a 4-atom Al cluster on bare TiN(111), ending in Ti, unreacted with the surface by r²SCAN+rVV10 (remark: this method missed its lab check; a larger cell may hold a lower, longer shape; the slab's magnetism may be an artefact) => energy of the heaped or upright form less the flat-lying form 1.46 eV
zinc-blende Si0.5Ge0.5, V_Ge-F_i, ordered alloy, total magnetic moment 0 μB for q = +1 and 1 μB for q = 0 by DD-r²SCAN (remark: the same atoms are lower as another defect; one charge is never the lowest (negative U)) => mass-weighted displacement ΔQ between charge states +1 and 0 2.54 amu^½ Å, maximum ionic displacement between the +1 and 0 charge states 0.19 angstrom
rutile GeO2 in P42/mnm, Ni on Ge's site, in its lowest form at each charge by DFT (r2SCAN) (remark: the supercell may bias an open shell's anisotropy; not checked against measurements) => linear strain dependence of the formation energy under in-plane biaxial tension on (001), defect charge -2, Fermi level pinned at the valence band edge -119 meV/%, dE^f/dε under [100] uniaxial tension, charge state -2, E_F = E_V -31 meV/%
amorphous SiO2 with 4.1 Si-CH3 per nm², etch step (*O)2Si(CH3)2 + HF(g) + H2O(g) → (*O)SiF(CH3)2 + *OH + H2O(g) (HF breaking the Si-O back bond, with H2O as the proton's relay), at the Si that starts bonded to O at 1.64, O at 1.65, C at 1.84 and C at 1.85 Å, whose 1.65 Å bond breaks, 1.45 nm² cell by transition-state theory on r²SCAN+rVV10 (remark: this method missed its lab check on barriers; a lower adsorbed state, with the proton already passed, may exist; may include the release of crowding strain; one patch of a glass that a learned potential made; one site of one small amorphous model) => log10 of the elementary-step rate constant in s⁻¹ from the adsorbed state at T = 25 °C -9.2, log10 of the elementary-step rate constant in s⁻¹ from the adsorbed state at T = 250 °C -0.7, log10 of the elementary-step rate constant in s⁻¹ from the adsorbed state at T = 600 °C 3.7
osmium in No. 194, migration of the O interstitial, in the (001) plane, where transport is slowest by r²SCAN + harmonic transition-state theory (remark: this method missed its lab check on diffusivities; most of the impurity would be trapped at vacancies, so a measured diffusivity would be lower; reaching this path from the most stable site may cost more) => log10 diffusivity (m²/s, T = 100 °C) -37.3, log10 diffusivity (m²/s, T = 400 °C) -23.4, log10 diffusivity (m²/s, T = 800 °C) -17.0, apparent activation energy of the diffusion coefficient at 400 °C 2.31 eV, log₁₀[D₀/(m² s⁻¹)] at 400 °C -6.1
gas-phase reaction BH2(NiPr2) → BH3 + iPrN=CMe2 by transition-state theory on PBE0-D3(BJ) (remark: not checked against measurements; the saddle lies below the separated products) => common logarithm of the unimolecular rate coefficient in the high-pressure limit (s⁻¹), 200 °C -7.1, common logarithm of the unimolecular rate coefficient in the high-pressure limit (s⁻¹), 300 °C -3.1, common logarithm of the unimolecular rate coefficient in the high-pressure limit (s⁻¹), 400 °C -0.6
pristine Cu(100), ordered monolayer of the thiol C4H10S (R-SH → RS* + ½ H2, R = butyl), molecular coverage 4.51 nm⁻², 2 per periodic cell by rev-vdW-DF2 (remark: this kind of calculation missed its lab check; without the metal adatoms that real thiolates bind; such changes were mostly too negative) => work function shift ΔΦ on coating -1.40 eV
one Ga atom on a free-standing trigonal-prismatic (1H) MoS2 monolayer lacking one S atom in the upper face and the S atom directly beneath it, adsorption site, 79-atom periodic sheet by r²SCAN+rVV10 => E_HOMO vs. vacuum level on the side with the atom -5.29 eV, energy of the lowest unoccupied state referenced to the atom-side vacuum level -4.73 eV
wurtzite AlN with 16.7% Zn and 16.7% Ti on the cation sublattice, (0001) monodomain film, in-plane biaxial strain -1%, a single quasi-random Al32Zn8Ti8N48 configuration by DFT (LDA) (remark: the same calculation in r2SCAN+rVV10 missed its lab check) => clamped-film piezoelectric coefficient d33,f along the film normal 4.79 pm/V
Al3Sc in Pm-3m, free-standing 1.89 nm thick (111) film, 8 atomic layers, with 3.5 F atoms/nm² adsorbed in an ordered layer on the top face, 300 K, current along [1-21] by RPBE on rescaled r²SCAN geometries (remark: not checked against measurements) => ballistic conductance normalised to width 7.72 G₀/nm, ballistic conductance per unit area 0.313 ×10¹⁵ S/m², ballistic conductance per unit area relative to bulk 0.563, bulk-normalized conductivity (CRTA, same τ as bulk) 0.302, ballistic conductance normalized to the clean-film value in the same crystallographic direction 0.841
W_Co defect 3.8 Å beneath the Si-terminated (111) surface of CoSi2, optimized geometry has W off its nominal site by BEEF-vdW on rescaled rev-vdW-DF2 geometries (remark: the same calculation in rev-vdW-DF2 missed its lab check on pure metals; the thin clean slab is slightly more stable with its upper planes slid) => substitution energy of W for Co relative to solid W and ferromagnetic bulk Co 2.47 eV
pseudomorphic Ta overlayer on Fe(100), 1 ML coverage by r²SCAN+rVV10 => WF 4.91 eV, shortest bond from the contact layer to a substrate Fe atom 2.62 angstrom, first-layer Bader charge per atom 0.27 e, unsigned Hirshfeld spin moment per atom in the outermost layer 0.12 Bohr magnetons, ε_d − E_F (top layer) 0.66 eV